CdBiS2Cl(110) (C2/m, No. 12), 11.3 Å thick film by GGA-PBEsol => ionization potential 6.0 eV
ScZr4Cu(110) (P4/mmm, No. 123), 8.9 Å thick film by rMS-RPBEl (remark: doubtful: it includes the strain energy of another functional's geometry) => γ_surf 1.5 J m-2
pyroxene CaZnGe2O6(001), 5.2 Å thick film by HISS => ionization potential 8.1 eV
ZrSi3S8 (P-3m1) by evGW0@r²SCAN => calculated energy gap 1.3 eV